Crystal; Symmetry; Case; Functional; Result
MoTe2F; R-3m; on the lattice of CrTe2F; MS-B86bl; "density of electronic states g(E) within roughly 0.2 eV on either side of the Fermi level 0.651 states/eV per atom; mean magnitude of the group velocity on the Fermi surface 3.717 10⁵ m/s; spin polarisation in the vicinity of the Fermi level 12.55 %; maximum site-projected spin moment 1.499 μB"
orthorhombic Ga3CoHf4; Pmm2, no. 25; -; DFT (LDA); density of electronic states g(E) within roughly 0.2 eV on either side of the Fermi level 0.632 states/eV per atom
LaYFe2CSi2; Cm; +2.4% uniaxial strain along [010]; HSE03; "density of electronic states g(E) within roughly 0.2 eV on either side of the Fermi level 0.331 states/eV per atom; strain energy 6.345 meV per atom; applied uniaxial stress (σ > 0 for tension) 5.172 GPa"
tetragonal Zn4Au5Ge; P4/mmm, no. 123; -; rev-vdW-DF2; density of electronic states g(E) within roughly 0.2 eV on either side of the Fermi level 0.234 states/eV per atom
tetragonal Co6TiTa; I4mm, no. 107; -; DFT-PBEsol; "density of electronic states g(E) within roughly 0.2 eV on either side of the Fermi level 1.306 states/eV per atom; spin polarisation in the vicinity of the Fermi level -19.36 %; maximum site-projected spin moment 0.914 μB"
ZnInF6; R-3; +2.4% uniaxial strain along [0001]; DFT-r2SCAN; "density of electronic states g(E) within roughly 0.2 eV on either side of the Fermi level 0.994 states/eV per atom; strain energy 1.568 meV per atom; applied uniaxial stress (σ > 0 for tension) 1.203 GPa"
VZr2S3Se3; R3; -; rev-vdW-DF2; "density of electronic states g(E) within roughly 0.2 eV on either side of the Fermi level 0.521 states/eV per atom; spin polarisation in the vicinity of the Fermi level 87.87 %; maximum site-projected spin moment 1.111 μB"
Sn3Ga; Pm-3m; on the lattice of Cu3Ga; vdW-DF3-opt1; density of electronic states g(E) within roughly 0.2 eV on either side of the Fermi level 0.381 states/eV per atom
tetragonal PdRh; I4_1/amd, no. 141; +2% axial strain in the [001] direction; LAK; "density of electronic states g(E) within roughly 0.2 eV on either side of the Fermi level 1.647 states/eV per atom; mean magnitude of the group velocity on the Fermi surface 3.057 10⁵ m/s"
monoclinic NiAgPt2Si4; Pm, no. 6; +3% biaxial strain parallel to (001); DFT-PBEsol; "density of electronic states g(E) within roughly 0.2 eV on either side of the Fermi level 0.321 states/eV per atom; strain energy 15.31 meV per atom; average of the two in-plane principal stresses (tension taken as positive) 5.381 GPa"
trigonal PtCo2PdGe2; P3m1, no. 156; -; DFT-HSE06; density of electronic states g(E) within roughly 0.2 eV on either side of the Fermi level 0.469 states/eV per atom
monoclinic Ni3IrGe2Si2; Pm, no. 6; uniaxial [001] strain of +2.4%, laterally clamped; DFT-r2SCAN; "density of electronic states g(E) within roughly 0.2 eV on either side of the Fermi level 0.283 states/eV per atom; strain energy 5.697 meV per atom; applied uniaxial stress (σ > 0 for tension) 5.676 GPa"
rhombohedral BAl4PSb4; R3m, no. 160; -; DFT-r2SCAN; density of electronic states g(E) within roughly 0.2 eV on either side of the Fermi level 0.024 states/eV per atom
tetragonal BiCuAg; I4/mmm, no. 139; +1.2% axial strain in the [100] direction; TPSS; density of electronic states g(E) within roughly 0.2 eV on either side of the Fermi level 0.446 states/eV per atom
hexagonal AlAuV4B2; P-6m2, no. 187; -; OFR2; density of electronic states g(E) within roughly 0.2 eV on either side of the Fermi level 0.459 states/eV per atom
tetragonal NiPt2Fe; P4/mmm, no. 123; +1.5% biaxial strain parallel to (001); DFT-HSE06; "density of electronic states g(E) within roughly 0.2 eV on either side of the Fermi level 0.256 states/eV per atom; spin polarisation in the vicinity of the Fermi level -42.39 %; maximum site-projected spin moment 3.748 μB"